Calculated properties

HSE predicts that a near-interface Si2O≡Si• center with added F in SiO$_2$/Si(001) (1.3 Å into the Si from interface 1) (remark: one site in one model) has a spin-only total magnetic moment of the supercell, charge state 0 of 0.00 Bohr magnetons, a d$_{min}$ of the F atom (bond to Si, q = 0) of 1.595 Å and an IAO charge of the F atom, charge state 0 of -0.54 e.